According to r2SCAN+rVV10, SiH3(NiPr2) on the unhydroxylated, clean rutile SnO2(110) slab (molecular adsorption, coverage 0.78 nm⁻²) (remark: at best metastable, as a reacted form is lower in r2SCAN+rVV10) has a shortest H(adsorbate)-Sn(surface) bond length of 1.94 Å, a largest-magnitude change in Si-H bond length on adsorption (signed) of 0.082 Å, a largest-magnitude change in Si-N bond length on adsorption (signed) of -0.020 Å and a largest-magnitude change in C-N bond length on adsorption (signed) of 0.013 Å.